Ir(001) surface, 9.7 Å thick film / AM05 (remark: doubtful: it includes the strain energy of another functional's geometry) / surface energy per unit area 3.2 J m-2
keatite (SiO2), (001) surface, 9.1 Å thick film / PBEsol / ionization potential (IP) 7.8 eV [lab value: SiO2 (amorphous): ionisation energy 9.4 eV]
Au1 Ni2(100) surface (space group C2/m, #12), 19.6 Å thick film / LDA (remark: doubtful: it includes the strain energy of another functional's geometry) / surface energy per unit area 1.7 J m-2
HfZr2N3 (space group I4/mmm), (001) surface, 20.6 Å film / PBEsol (remark: doubtful: it includes the strain energy of another functional's geometry) / surface energy per unit area 1.7 J m-2